Simulation summary

Within GGA-PBEsol, cubic ThSc3As4 (space group #221) is found to have a near-Fermi-level density of states (DOS, window half-width ≈ 0.4 eV) of 0.285 states/eV per atom.
Within PBE+rVV10L, monoclinic Sc4PdPtCd2Zn4 (space group #8) (remark: doubtful: the average over energy may be far from the value at the Fermi level itself, and can even change the other way) is found to have a near-Fermi-level density of states (DOS, window half-width ≈ 0.4 eV) of 0.776 states/eV per atom.
A neutral lanthanum vacancy in hexagonal LaPd2Ga3 (space group #191) (calculated in a cell of 36 atoms) was studied in GGA-PBEsol, where its near-Fermi-level density of states (DOS, window half-width ≈ 0.4 eV) equals 0.468 states/eV per atom.
Within LAK, cubic Laves phase YIr2 (remark: doubtful: the average over energy may be far from the value at the Fermi level itself, and can even change the other way) is found to have a near-Fermi-level density of states (DOS, window half-width ≈ 0.4 eV) of 0.679 states/eV per atom.
orthorhombic Ni3RhCu2Al2 (space group #42) was studied in RPBE, where its near-Fermi-level density of states (DOS, window half-width ≈ 0.4 eV) equals 0.694 states/eV per atom.
Iodine substituting for selenium in cubic PdSe2 (substituted fraction x = 1/16) was studied in WC, where its near-Fermi-level density of states (DOS, window half-width ≈ 0.4 eV) equals 0.581 states/eV per atom.
Within GGA-PBEsol, α-Ti (space group #194) is found to have a near-Fermi-level density of states (DOS, window half-width ≈ 0.4 eV) of 1.254 states/eV per atom.
Within r²SCAN, orthorhombic Ti4GaAl3 (space group #47) is found to have a near-Fermi-level density of states (DOS, window half-width ≈ 0.4 eV) of 0.761 states/eV per atom.
Within r²SCAN, MgNi2P (space group Pnma) is found to have a near-Fermi-level density of states (DOS, window half-width ≈ 0.4 eV) of 0.363 states/eV per atom.
Mercury substituting for indium (site 2 of 3) in orthorhombic Th3In5 (space group #63) (substituted fraction x = 1/20) was studied in GGA-PBEsol, where its near-Fermi-level density of states (DOS, window half-width ≈ 0.4 eV) equals 0.565 states/eV per atom.
Within GGA-PBE, scandium substituting for niobium in trigonal TaNbC (space group #156) (substituted fraction x = 1/9) is found to have a near-Fermi-level density of states (DOS, window half-width ≈ 0.4 eV) of 0.427 states/eV per atom.
Within AM05, cubic Y4PS3 (space group #221) is found to have a near-Fermi-level density of states (DOS, window half-width ≈ 0.4 eV) of 0.367 states/eV per atom.
Within GGA-PBEsol, a neutral native gallium interstitial in rhombohedral InGa2AlSe6 (space group #146) (calculated in a cell of 30 atoms) is found to have a near-Fermi-level density of states (DOS, window half-width ≈ 0.4 eV) of 0.133 states/eV per atom.
Within GGA-PBE, trigonal TaW3S6Te2 (space group #156) (remark: doubtful) is found to have a near-Fermi-level density of states (DOS, window half-width ≈ 0.4 eV) of 0.239 states/eV per atom.
Antimony substituting for silicon in tetragonal Pt2Si (substituted fraction x = 1/8) was studied in GGA-PBE, where its near-Fermi-level density of states (DOS, window half-width ≈ 0.4 eV) equals 0.252 states/eV per atom.
A neutral nitrogen vacancy in anti-NiAs-type NbN (calculated in a cell of 36 atoms) was studied in SCAN, where its near-Fermi-level density of states (DOS, window half-width ≈ 0.4 eV) equals 0.256 states/eV per atom.
Within r2SCAN+SOC, monoclinic Pt3PdSi4 (space group #6) is found to have a near-Fermi-level density of states (DOS, window half-width ≈ 0.4 eV) of 0.255 states/eV per atom.
Within GGA-PBE, tantalum substituting for titanium in tetragonal Ti2AuCuSi4 (space group #115) (substituted fraction x = 1/8) is found to have a near-Fermi-level density of states (DOS, window half-width ≈ 0.4 eV) of 0.400 states/eV per atom.
Within GGA-PBEsol, a neutral Ni vacancy in RuPd2NiGe2 (space group P-4m2) (24-atom cell) is found to have a near-Fermi-level density of states (DOS, window half-width ≈ 0.4 eV) of 0.533 states/eV per atom.
Within r2SCAN+D3(BJ), a neutral Se vacancy (next to 3 Sn) in SnGeSe4 (space group P-3m1) (24-atom cell) is found to have a near-Fermi-level density of states (DOS, window half-width ≈ 0.4 eV) of 0.156 states/eV per atom.
Within GGA-PBEsol, hexagonal PtAg (space group #187) (remark: doubtful) is found to have a near-Fermi-level density of states (DOS, window half-width ≈ 0.4 eV) of 0.491 states/eV per atom.
Molybdenum substituting for tungsten in cubic WAl12 (space group #204) (substituted fraction x = 1/4) was studied in GGA-PBEsol, where its near-Fermi-level density of states (DOS, window half-width ≈ 0.4 eV) equals 0.335 states/eV per atom.
A neutral nitrogen vacancy in hexagonal ScV2N2Br (space group #187) (calculated in a cell of 24 atoms) was studied in GGA-PBEsol, where its near-Fermi-level density of states (DOS, window half-width ≈ 0.4 eV) equals 0.729 states/eV per atom, its spin polarization near the Fermi level equals 1.93 %, its total magnetic moment per cell equals 0.640 μ_B and its highest spin moment of any atom equals 0.124 μ_B.
monoclinic HfTiN2 (space group #12) was studied in GGA-PBEsol, where its near-Fermi-level density of states (DOS, window half-width ≈ 0.4 eV) equals 0.382 states/eV per atom.
A neutral tellurium vacancy in pyrite-type RhTe2 (calculated in a cell of 24 atoms) was studied in GGA-PBEsol, where its near-Fermi-level density of states (DOS, window half-width ≈ 0.4 eV) equals 0.588 states/eV per atom.
Within GGA-PBE, Ti4Al3Si4Ge (space group C2) is found to have a near-Fermi-level density of states (DOS, window half-width ≈ 0.4 eV) of 0.656 states/eV per atom and a mixing enthalpy with respect to Fdd2 TiSiGe and Fdd2 TiAlSi of -13.15 meV atom⁻¹.
Within AM05, nickel substituting for silicon in tetragonal ZrCuSiAs (space group #129) (25% Ni-doped) is found to have a near-Fermi-level density of states (DOS, window half-width ≈ 0.4 eV) of 0.346 states/eV per atom.
Within GGA-PBEsol, a neutral gallium vacancy in tetragonal InGaTe2 (space group #123) (calculated in a cell of 32 atoms) is found to have a near-Fermi-level density of states (DOS, window half-width ≈ 0.4 eV) of 0.401 states/eV per atom.
monoclinic W2HfMoS4Se4 (space group #6) was studied in DFT-LDA (remark: doubtful), where its near-Fermi-level density of states (DOS, window half-width ≈ 0.4 eV) equals 0.321 states/eV per atom.
Zr substituting for Nb in Nb (space group I4/mmm) (under +1.5% of biaxial strain in the (001) plane, 1 in 32) was studied in r2SCAN+SOC (remark: doubtful), where its near-Fermi-level density of states (DOS, window half-width ≈ 0.4 eV) equals 1.316 states/eV per atom.
cubic Ba4Bi3 (space group #220) was studied in TPSS (remark: doubtful), where its near-Fermi-level density of states (DOS, window half-width ≈ 0.4 eV) equals 0.624 states/eV per atom.
Within AM05, orthorhombic AgCu5Sn2 (space group #25) is found to have a near-Fermi-level density of states (DOS, window half-width ≈ 0.4 eV) of 0.255 states/eV per atom.